GGA-PBEsol run on Sc₃NiAl₃Si₂(10-10) (P-62m, no. 189), slab thickness = 22.7 Å finished: mean density of states in a window of roughly ±0.2 eV centred on EF = 0.422 states/eV per atom
r²SCAN run on MgAu₂Ga(10-10) (P6₃/mmc, no. 194), slab thickness = 11.4 Å finished: mean density of states in a window of roughly ±0.2 eV centred on EF = 0.332 states/eV per atom
r²SCAN run on YNi₄Ga₂Al(11-20) (R-3m, no. 166), slab thickness = 4.0 Å finished: mean density of states in a window of roughly ±0.2 eV centred on EF = 0.697 states/eV per atom
r²SCAN+D3(BJ)-ATM+SOC run on La₆RhSn₂(10-10) (P-62m, no. 189), slab thickness = 7.3 Å finished: mean density of states in a window of roughly ±0.2 eV centred on EF = 1.069 states/eV per atom
GGA-PBEsol run on Sc₄PtCu₂Ga(10-10) (R-3m, no. 166), slab thickness = 5.3 Å finished: mean density of states in a window of roughly ±0.2 eV centred on EF = 0.862 states/eV per atom
vdW-DF2 run on Ag₇Cu₂ (R-3, no. 148) finished: mean density of states in a window of roughly ±0.2 eV centred on EF = 0.257 states/eV per atom
HISS run on Ba₃Zn₄Ge₂(110) (C2/m, no. 12), slab thickness = 8.2 Å finished: mean density of states in a window of roughly ±0.2 eV centred on EF = 0.466 states/eV per atom
LDA run on Ni₃Sb(100) (I4/mmm, no. 139), slab thickness = 9.2 Å finished: mean density of states in a window of roughly ±0.2 eV centred on EF = 1.227 states/eV per atom
TASK run on RhPdZnGa(110) (P4mm, no. 99), slab thickness = 8.6 Å finished: mean density of states in a window of roughly ±0.2 eV centred on EF = 0.300 states/eV per atom
EV93 run on FeCoNi₂(11-20) (P-3m1, no. 164), slab thickness = 6.2 Å finished: mean density of states in a window of roughly ±0.2 eV centred on EF = 1.107 states/eV per atom, spin polarization around the Fermi energy = -71.74 %, highest spin magnetic moment among all atomic sites = 3.035 Bohr magnetons
HSEsol run on MgScNi (P4/mmm) finished: mean density of states in a window of roughly ±0.2 eV centred on EF = 0.495 states/eV per atom
r²SCAN run on ScRhAu2 (I-4m2), (100) surface, 6.1 Å film finished: mean density of states in a window of roughly ±0.2 eV centred on EF = 0.526 states/eV per atom
HISS+SOC run on Ca, (0001) slab, thickness ≈ 13 Å finished: mean density of states in a window of roughly ±0.2 eV centred on EF = 0.956 states/eV per atom
GGA-PBEsol run on TiTa4W5 (P4/mmm), (101) surface, 9.4 Å film finished: mean density of states in a window of roughly ±0.2 eV centred on EF = 0.854 states/eV per atom
optB88-vdW run on LaNi₂Zn₅, (010) slab, slab thickness of about 7 Å, surface indexed in the ordered cell finished: mean density of states in a window of roughly ±0.2 eV centred on EF = 0.534 states/eV per atom
r²SCAN run on RhCu5 (P4/mmm), (110) surface, 7.3 Å film (remark: doubtful) finished: mean density of states in a window of roughly ±0.2 eV centred on EF = 0.801 states/eV per atom
SOGGA run on BaIrAs2 (Cmcm), (001) surface, 9.0 Å film finished: mean density of states in a window of roughly ±0.2 eV centred on EF = 0.601 states/eV per atom
r²SCAN run on Pt₂AuCu (P6₃/mmc, no. 194) finished: mean density of states in a window of roughly ±0.2 eV centred on EF = 0.466 states/eV per atom
r²SCAN run on CaPd₂Au₄(101) (I4/mmm, no. 139), slab thickness = 4.2 Å (remark: doubtful) finished: mean density of states in a window of roughly ±0.2 eV centred on EF = 0.390 states/eV per atom
HSEsol+SOC run on LaYRuCu (F-43m, no. 216) finished: mean density of states in a window of roughly ±0.2 eV centred on EF = 0.540 states/eV per atom, average Fermi velocity = 5.562 10⁵ m/s
HSE06+D3(BJ) run on TaTe5 (Cmcm), sheet, 2 layers finished: mean density of states in a window of roughly ±0.2 eV centred on EF = 0.359 states/eV per atom
HISS run on Co₅Ni₂, (001) slab, ≈11-Å-thick layer, film plane {210} in the underlying cubic frame (remark: doubtful: the run may have ended in a false, metastable or unconverged electronic or spin state) finished: mean density of states in a window of roughly ±0.2 eV centred on EF = 0.112 states/eV per atom, spin polarization around the Fermi energy = 88.72 %, highest spin magnetic moment among all atomic sites = 2.323 Bohr magnetons
HSE run on HfNi₂B₂(100) (I4/mmm, no. 139), slab thickness = 10.2 Å finished: mean density of states in a window of roughly ±0.2 eV centred on EF = 0.513 states/eV per atom
MS1 run on Mo4Cr5 (I4/mmm), (110) surface, 18.9 Å film finished: mean density of states in a window of roughly ±0.2 eV centred on EF = 0.764 states/eV per atom
r²SCAN+rVV10 run on D022 TaNi₃(100) (I4/mmm, no. 139), slab thickness = 5.4 Å finished: mean density of states in a window of roughly ±0.2 eV centred on EF = 1.074 states/eV per atom
WC run on Y₅Zn(110) (P4/mmm, no. 123), slab thickness = 10.0 Å finished: mean density of states in a window of roughly ±0.2 eV centred on EF = 1.639 states/eV per atom
HSE run on Rh₂Pd(0001) (P-3m1, no. 164), slab thickness = 13.2 Å finished: mean density of states in a window of roughly ±0.2 eV centred on EF = 1.020 states/eV per atom
GGA-PBEsol run on SrAu₂Ge₂(110) (P4/nmm, no. 129), slab thickness = 8.9 Å finished: mean density of states in a window of roughly ±0.2 eV centred on EF = 0.479 states/eV per atom
r²SCAN+rVV10 run on NiAgCu₃(11-20) (R3m, no. 160), slab thickness = 3.9 Å (remark: doubtful) finished: mean density of states in a window of roughly ±0.2 eV centred on EF = 0.528 states/eV per atom, spin polarization around the Fermi energy = -28.65 %
r²SCAN run on Sc₄Rh₂CoPd(10-10) (R-3m, no. 166), slab thickness = 3.9 Å finished: mean density of states in a window of roughly ±0.2 eV centred on EF = 0.706 states/eV per atom
HSE run on Sc3Ir2Zn (P4/mmm), (101) surface, 12.1 Å film finished: mean density of states in a window of roughly ±0.2 eV centred on EF = 0.418 states/eV per atom
GGA-PBEsol run on Zr₃Ti₃SiAs₂(10-10) (P-62m, no. 189), slab thickness = 17.9 Å finished: mean density of states in a window of roughly ±0.2 eV centred on EF = 0.703 states/eV per atom